DFT results

| Compound | Space group | Functional | Result |
|---|---|---|---|
| Co4Ir5 | I4/mmm | r2SCAN meta-GGA | elastic constant C11 452 GPa; elastic constant C12 131 GPa; elastic constant C13 196 GPa; elastic constant C33 410 GPa; elastic constant C44 178 GPa; elastic constant C66 93.6 GPa |
| IrLa2Sn3 | Cm | r2SCAN meta-GGA | elastic constant C46 -11.3 GPa |
| AlGeMn | Pnma | r2SCAN meta-GGA | elastic constant C44 90.9 GPa; elastic constant C55 87.4 GPa; elastic constant C66 81.0 GPa |
| C3H4BN2Cl3 | P-1 | r2SCAN+rVV10 | elastic constant C45 1.1 GPa; elastic constant C46 1.5 GPa; elastic constant C56 -0.2 GPa |
| In4LaMgPd2 | Amm2 | r2SCAN meta-GGA | elastic constant C11 100 GPa; elastic constant C12 71.9 GPa; elastic constant C13 62.1 GPa; elastic constant C22 119 GPa; elastic constant C23 51.4 GPa; elastic constant C33 110 GPa |
| CaLaNiIr | Amm2 | r2SCAN meta-GGA | elastic constant C44 32.1 GPa; elastic constant C55 31.5 GPa; elastic constant C66 19.9 GPa |
| Ag2GaSiSr | I4mm | r2SCAN meta-GGA | elastic constant C11 127 GPa; elastic constant C12 21.8 GPa; elastic constant C13 56.2 GPa; elastic constant C33 113 GPa; elastic constant C44 39.1 GPa; elastic constant C66 24.6 GPa |
| AsCHfTa | P63mc | r2SCAN meta-GGA | elastic constant C11 350 GPa; elastic constant C12 111 GPa; elastic constant C13 142 GPa; elastic constant C33 386 GPa; elastic constant C44 180 GPa |